Compound & Symmetry & Theory & Remark & Highest-frequency Γ mode without LO–TO splitting [1/cm] \\
\hline
UCl3·6H2O & P2/c & r2SCAN+rVV10 & without LO-TO splitting & 3608 \\